Computed values

GGA-PBEsol run on hexagonal Al3Zr4 in P6/mmm, random vacancies on the Zr sublattice, 6.2 per 100 lattice sites, i.e. 11% of the Zr sublattice, ferromagnetic initialization (remark: many defects may have changed form on relaxing; relaxed without spin) finished: rough share of the projected density of states at the Fermi level (on Zr) = 95 %, rough share of the projected density of states at the Fermi level (on Al) = 5 %
GGA-PBEsol run on amorphous Ni5Al3 (a-Ni5Al3), melt-quenched, spin-polarised run started ferromagnetic (remark: a learned potential made the glass) finished: rough share of the projected density of states at the Fermi level (on Ni) = 95 %, rough share of the projected density of states at the Fermi level (on Al) = 5 %